B1 Mg3 N3 [P6_3/mmc], biaxial ε_∥ = -1.5%, (0001) plane | MS1 | energy relative to the unstrained structure 4.550 meV per atom | average in-plane stress (tensile positive) -3.656 GPa